Computed values

Q: What does HSE06 on r2SCAN geometries give for an H atom (neighbours Ga at 1.65 Å (which has 3 O), Zn at 1.84 Å (3 O); nearest O at 2.63 and 2.71 Å) at an O vacancy holding one H (charge -1; as H on metal; the missing O was bonded to 2 Ga and 2 Zn; nearest metals Ga at 1.7 Å, Zn at 2.1 Å, Ga at 2.3 Å, Zn at 2.4 Å and Zn at 2.8 Å) in amorphous ternary oxide containing gallium and zinc in a mole ratio of 1 to 1 (remark: such values missed their lab check, which had only other elements; a learned potential made the glass; it may ionize in a larger cell; metals trap two of the electrons)?
A: The ²H NMR quadrupolar coupling parameter C_Q is 0.067 MHz and the EFG asymmetry parameter η is 0.32.